Calculated properties

Formula, Space group, Functional, Minimum matching area on Si(001) within 2% lattice mismatch [Å²], Lattice mismatch strain with Si(001) at the best simple match [%]
monoclinic LiN3, C2/m, r2SCAN+rVV10, 44, 20.0